{"formula": "Os5PtB4", "sg": "P-6m2", "xc": "r2SCAN", "average volume per atom [Å3/atom]": 11}
{"formula": "Sc5Pt2Au3PbSn2Bi2", "sg": "Imm2, no. 44", "case": "temperature: 300, bands: hse06, carriers: holes, doping: 19", "xc": "strained cells' levels (r2SCAN, without spin-orbit coupling)", "DP constant for holes [eV]": 2.1}
{"formula": "K3CoO4", "sg": "P2_13, no. 198", "case": "no spin", "xc": "r2SCAN+U", "theoretical density [g/cm³]": 2.93}
{"formula": "(S6)(As4O6)", "sg": "R-3m", "case": "(02-21) surface", "xc": "r2SCAN+rVV10", "E_surf [J/m2]": 0.2}
{"formula": "LuCu2O4", "sg": "C2/c, no. 15", "xc": "r2SCAN+U", "average volume per atom [Å3/atom]": 11}
{"formula": "RaBa3Ce4As8", "sg": "R-3m, no. 166", "xc": "r2SCAN+rVV10", "computed lowest direct bandgap [eV]": 0.71}
{"formula": "GeSi2", "sg": "I4_1/amd, no. 141", "xc": "r2SCAN+rVV10", "theoretical density [g/cm³]": 3.43, "energy of cohesion [eV atom⁻¹]": 4.56}
{"formula": "Rb2CdZn4As4", "sg": "Cmcm, no. 63", "xc": "r2SCAN", "theoretical density [g/cm³]": 5.53, "energy above the convex hull of competing phases [meV atom⁻¹]": 0, "energy of cohesion [eV atom⁻¹]": 2.25}
{"formula": "A15 Nb3Bi", "xc": "r2SCAN", "bulk modulus B [GPa]": 168}
{"formula": "Ru2ZrGe", "sg": "Fm-3m, no. 225", "xc": "r2SCAN+rVV10", "net spin moment [μB/atom]": 0.0}
{"formula": "AgZnGeTe3", "sg": "P2_1/c, no. 14", "xc": "TASK", "computed Eg^dir − Eg (TASK) [eV]": 0.04}
{"formula": "GaGe2Si4As", "sg": "C2/m, no. 12", "xc": "r2SCAN", "bulk modulus B [GPa]": 80}
{"formula": "Rb4Al2O5", "sg": "P2_1/c, no. 14", "xc": "r2SCAN", "modulus of rigidity [GPa]": 21, "Young's modulus [GPa]": 55}
{"formula": "PtSnS", "sg": "P2_13, no. 198", "case": "(1 0 0) face", "xc": "r2SCAN", "E_surf [J/m2]": 0.9}
{"formula": "Ba2GeO4", "sg": "Pnma, no. 62", "xc": "r2SCANh", "ΔEf [eV atom⁻¹]": -2.7}
{"formula": "Sn17Ge2", "sg": "P1, no. 1", "case": "no spin", "xc": "r2SCAN", "ΔEf [eV atom⁻¹]": 0.1}